DFT results

compound & space group & case & method & result \\
\hline
Zn2Cd2SSe3 & P-42_1m, #113 & - & r2SCAN meta-GGA & energy of formation -0.8 eV/atom \\
CdScAu & P-62m, #189 & on the lattice of MgScAu & DFT (PBEsol) & density of states within about 0.2 eV of the Fermi level 0.761 states/eV per atom \\